Calculations on monoclinic CuSc4Ta7O24 (P2) with HSE06 yield a calculated least direct gap of 2.66 eV, a calculated band gap with spin-orbit coupling of 2.46 eV, a density of 7.50 g/cm³ and an energy above competing phases of 21 meV/atom.

Calculations on rhombohedral CaTeF6 (R3m) with r2SCAN0 yield a calculated least direct gap of 7.68 eV and a density of 3.24 g/cm³.

Calculations on rocksaline MgMoN2 with r²SCAN yield a calculated least direct gap of 1.78 eV.

With HSE06, we obtain for orthorhombic Zn2As2O7 (Fdd2) a calculated least direct gap of 4.47 eV and a calculated band gap with spin-orbit coupling of 4.39 eV.